1. CoAuSn4 intermetallic (P4/mmm), (101) surface plane, 3.7 Å film: r²SCAN surface energy 0.58 J/m²